{"compound": "scandium aluminum nitride (ScAl2N3)", "space_group": "P-6m2", "system": "neutral nitrogen vacancy (V_N) (next to 3 Al and 2 Sc), 48-atom supercell, elemental reference states", "method": "SevenNet-0 (machine-learned potential)", "E_f [eV]": 3.6}
{"compound": "LuNi4Cd intermetallic", "space_group": "F-43m", "system": "neutral nickel vacancy (V_Ni), 24-atom supercell", "method": "r²SCAN", "electronic density of states near the Fermi level (within about 0.4 eV) [states/eV per atom]": 0.845}
{"compound": "Hf4TiN5", "space_group": "I4/m", "system": "(110) surface, 5.0 Å film", "method": "r²SCAN", "electronic density of states near the Fermi level (within about 0.2 eV) [states/eV per atom]": 0.436}
{"compound": "NbPd5Zn intermetallic", "space_group": "P4/mmm", "system": "neutral palladium on the zinc site (Pd_Zn), 28-atom supercell", "method": "PBEsol", "electronic density of states near the Fermi level (within about 0.4 eV) [states/eV per atom]": 0.517}